First-principles data

Mn4Rh3Te4 [R3m] by r2SCAN -> largest atomic moment 4.30 μB, magnetisation 0.90 T, size of the spin polarisation at Fermi level 64 %, lead of parallel spins over the best other order 12 meV per magnetic atom
Nb5Re2Os [I4/mmm] by r2SCAN -> bulk modulus 255 GPa
Sc2Ta3Hg2C4 [R-3m] by r2SCAN -> density 11.49 g/cm³, cohesive energy 6.41 eV/atom, states at Fermi level 0.55 per eV per atom
Gd4Bi2O [Pmmn] by r2SCAN+rVV10 -> energy of formation -1.48 eV/atom
Ta2Nb2Ge2C3 [P-3m1] by r2SCAN -> net moment 0.00 μB/atom
VCoRuGa [F-43m] by r2SCAN -> bulk modulus 222 GPa
NaTi17Ta3C14O10 [P-3m1] by r2SCAN -> energy of formation -1.73 eV/atom
Mg15MnSe16 [Im-3m] by r2SCAN (remark: the magnetic order is undecided) -> largest atomic moment 4.46 μB, magnetisation 0.09 T, lead of parallel spins over the best other order 0.0 meV per magnetic atom